Calculated properties

Q: What does SevenNet-l3i5 (machine-learned potential) give for a neutral missing silicon atom (site 4 of 4) in Ge2Si (Pm) (supercell size: 24 atoms, chemical potential limit: Si-rich)?
A: The defect formation energy is 1.77 eV.